First-principles data

aqueous [Ge(C2H2O3)(OH)3]⁻, trigonal bipyramidal, singlet, ligand bound by 1 alcohol O and 1 carboxyl O; ligand, in any protonation state: glycolate
functional: B3LYP-D4/C-PCM with no outer waters
bond length from Ge to the ligand's alcohol O: 1.825 Å
bond length from Ge to the ligand's carboxyl O: 2.031 Å
shortest bond length from Ge to hydroxide: 1.803 Å
longest bond length from Ge to hydroxide: 1.838 Å